We ran r²SCAN on a V_O–NH complex near the a-SiO2/a-InGaZnO4 interface (model 2) (1.3 Å from interface 2 on the amorphous InGaZnO4 side) (remark: one site in one model; a lower structure may be missing; the passivant doesn't stay bonded at the defect; includes a wider rearrangement of the stack; an unsure charge correction; not checked against measurements) and found that its binding energy relative to an isolated NH radical (positive if bound) with the Fermi level at the valence band maximum of amorphous InGaZnO4 is 2.33 eV.